Computed values

isolated neutral Cl–Se diatomic system, ΔE = E_pair − ΣE_atom, lowest electronic state identified by scalar-relativistic MP2 (remark: not checked against measurements) => pair interaction energy at an interatomic distance of 0.9 Å 157.5 eV, pair interaction energy at an interatomic distance of 1 Å 104.2 eV, pair interaction energy at an interatomic distance of 1.1 Å 67.53 eV, pair interaction energy at an interatomic distance of 1.2 Å 42.53 eV, pair interaction energy at an interatomic distance of 1.3 Å 25.84 eV, pair interaction energy at an interatomic distance of 1.4 Å 14.89 eV
P substituting for Co at the coincidence interface of Si-terminated CoSi2(111) with Ta-terminated WC-type TaN(0001), solute coverage 1 atom per 0.86 nm², 7:12 coincidence cell, 10.9° rotation, TaN strained -2.2% and -2.2% by RPBE (remark: not checked against measurements; an idealized interface, with no sites tried inside the TaN) => solute binding energy at the most stable site relative to a substitutional site in bulk CoSi₂, negative if bound -0.16 eV
amorphous 4:1:1 indium-gallium-zinc oxide, In atom (bonded to 5 O; 2.65 Å from the defect) at interstitial H (charge +1; as a hydroxyl; nearest metals Zn at 2.5 Å, In at 2.6 Å, Ga at 2.6 Å, In at 2.7 Å and In at 3.0 Å) by HSE06 on r2SCAN geometries (remark: such values missed their lab check, which had only other elements; a learned potential made the glass) => ¹¹⁵In quadrupolar coupling constant C_Q -382 MHz
elementary step Al(CH₃)₂BrCl* + * → Al(CH₃)BrCl* + CH₃* on Al-terminated Al₃Ti(110) by r2SCAN+rVV10//rev-vdW-DF2 (remark: this method puts whole depositions too far uphill) => ΔrE for separately adsorbed species -0.37 eV
diamond cubic Si (space group Fd-3m), interstitial Ru, charge -1, spin 1/2, about D2d symmetry, nucleus: Ru with 10 Si at 2.44 to 2.73 Å, part of the defect and with the most spin by DFT-HSE06 => atomic spin population (Voronoi partitioning) 0.686 electrons, site-projected net spin of s character (PAW sphere) 0.002 electrons, atomic d spin population ρd (PAW sphere) 0.648 electrons
fluorinated monoclinic ZrO2(-111), with 18.0 F per nm², ligand transfer F* + Ga(NMe2)3 → NMe2* + GaF(NMe2)2, which hands NMe2 to a top Zr atom (originally bonded to 5 F and 3 O), 1.33 nm² cell by HSE06-D3(BJ)//r2SCAN+rVV10 (remark: r2SCAN+rVV10 missed its lab check on barriers; a higher saddle may lie on the way; a lower path may exist; the starting site has a lower form; the surface is metastable, as it has a lower form) => activation energy Ea, referenced to the adsorbed state 0.48 eV, transition-state energy vs. reactants at infinite separation -0.72 eV, reverse activation barrier relative to the adsorbed products 0.68 eV, overall barrier including desorption (largest rise from any state to a later one) 1.61 eV
amorphous InGaZnO4, Ga atom (bonded to 4 O; 3.34 Å from the defect) at an O vacancy (charge +2; the missing O was bonded to 3 In and 1 Zn; nearest metals Zn at 1.7 Å, In at 2.2 Å, In at 2.3 Å, Ga at 3.1 Å and Ga at 3.3 Å) by HSE06 on r2SCAN geometries (remark: such values missed their lab check; a learned potential made the glass; includes a lasting rearrangement of the glass) => C_Q(⁷¹Ga) 22.1 MHz
gaseous i-C4H10, name: isobutane by CCSD(T)//ωB97X-D3(BJ) => vertical ionization potential 11.71 eV, first adiabatic ionization energy 10.41 eV